Calculated properties

When the (11-20) surface of In2GaN3 [P-3m1] (9.6 Å film) is calculated with EV93, the calculated band-gap energy is 0.00 eV.

We ran DFT (r2SCAN) on a (10-10)-oriented Al₃PAs₂ surface [P6₃mc, #186] (3.4 Å thick film) and found that its calculated band-gap energy is 2.96 eV.

We ran DD-RSH-CAM on Ti3Fe5RuSi2Ge [Cm] and found that its calculated band-gap energy is 1.68 eV.

We ran HSEsol on the (10-10) surface of Ta2Ni3Zn [P63/mmc] (4.2 Å film) and found that its calculated band-gap energy is 0.00 eV.

When a (100)-oriented LaRuNAs surface [P4/nmm, #129] (4.0 Å thick film) is calculated with HSEsol, the calculated band-gap energy is 0.00 eV.

When a (0001)-oriented MnFe₃ surface [P6₃/mmc, #194] (5.8 Å thick film) is calculated with DFT (PBEsol) (remark: doubtful), the calculated band-gap energy is 0.00 eV.

When a (10-10)-oriented Ru₅Ni surface [R32, #155] (5.3 Å thick film) is calculated with BEEF-vdW, the calculated band-gap energy is 0.00 eV.

We ran DFT (PBEsol) on a (111)-oriented L12 zirconium trialuminide surface (4.7 Å thick film) and found that its calculated band-gap energy is 0.00 eV. In the lab, bulk ZrAl3 (tetragonal, I4/mmm) shows a band gap of 0 eV (a metal, no gap).

We ran DFT (PBEsol) on a (111)-oriented WIr₃ surface [Pm-3m, #221] (8.9 Å thick film) and found that its calculated band-gap energy is 0.00 eV.

When La2C2O [C2/c] is calculated with DFT-LDA, the calculated band-gap energy is 0.00 eV.

When ordered LiBr₀.₅I₀.₅ [Cm, #8] is calculated with hybrid DFT (HSE06), the calculated band-gap energy is 5.27 eV.

We ran HISS on a (311)-oriented gamma′-Pt₃Al surface (7.0 Å thick film) and found that its calculated band-gap energy is 0.00 eV.

When a (110)-oriented MgSc₄Al₅ surface [P4/mmm, #123] (4.5 Å thick film) is calculated with hybrid DFT (HSE06), the calculated band-gap energy is 0.00 eV.

When TiV4Mo [Cmmm] is calculated with hybrid DFT (HSE06), the calculated band-gap energy is 0.00 eV.

We ran HISS on a (10-10) film of TaCrGe (thickness t ≈ 12 Å (ordered-cell indices)) and found that its calculated band-gap energy is 0.00 eV.

When a (100)-oriented CaNi₂O₅ surface [Pmmn, #59] (3.6 Å thick film) is calculated with hybrid DFT (HSE06), the calculated band-gap energy is 2.84 eV.

When a (001) film of yttrium monosulfide (YS) (about 11 Å thick, with gadolinium in place of the outermost yttrium) is calculated with hybrid DFT (HSE06), the calculated band-gap energy is 0.00 eV.

When the (110) surface of Y5AgIn4 [P4/mmm] (10.0 Å film) is calculated with DFT (PBEsol), the calculated band-gap energy is 0.00 eV.

When a (110)-oriented Ag₃Cu₇ surface [P4/mmm, #123] (6.0 Å thick film) is calculated with HSE12s, the calculated band-gap energy is 0.00 eV.

We ran hybrid DFT (HSE06) on a (11-20)-oriented Ta₂RuNiSi₂ surface [R3m, #160] (8.1 Å thick film) and found that its calculated band-gap energy is 0.17 eV.

When a (10-10)-oriented La₃RhPt₂In₃ surface [P-62m, #189] (13.3 Å thick film) is calculated with r2SCAN+SOC, the calculated band-gap energy is 0.00 eV.

When CaNiO [P4₂/mmc, #131] is calculated with PBEsol+DMFT, the calculated band-gap energy is 0.51 eV.

We ran hybrid DFT (HSE06) on the (11-20) surface of PdNi3 [R-3m] (3.9 Å film) and found that its calculated band-gap energy is 0.00 eV.

We ran HSE12s on a (10-10)-oriented Zr₃PtCu₂Al₃ surface [P-62m, #189] (11.4 Å thick film) and found that its calculated band-gap energy is 0.00 eV.

We ran r2SCAN+rVV10 on Co₃Al₄ [C2/m, #12] and found that its calculated band-gap energy is 0.00 eV.

We ran HSEsol on Pb₂Sn₂MgCdSe₆ [C2, #5] and found that its calculated band-gap energy is 0.60 eV.

We ran r2SCAN+D3(BJ) on Bi₂S₂Te [R-3m, #166] and found that its calculated band-gap energy is 1.40 eV.

When a (100)-oriented HfMoO₄ surface [Cmmm, #65] (10.0 Å thick film) is calculated with r2SCAN+rVV10, the calculated band-gap energy is 0.00 eV.

When a sheet of 4Ha-tantalum diselenide (2-layer) is calculated with DFT-LDA, the calculated band-gap energy is 0.00 eV. Experiment gives bulk TaSe2 (phase not stated) a band gap of 0 eV (a metal, no gap).

We ran hybrid DFT (HSE06) on a (10-10)-oriented Hf₆AuAs₂ surface [P-62m, #189] (6.4 Å thick film) and found that its calculated band-gap energy is 0.00 eV.

We ran HSE06+D3(BJ) on VMoS₃Se [Cm, #8] and found that its calculated band-gap energy is 0.00 eV.

When Cu3AgZn2Zr2Se8 [C2] is calculated with hybrid DFT (HSE06), the calculated band-gap energy is 1.72 eV.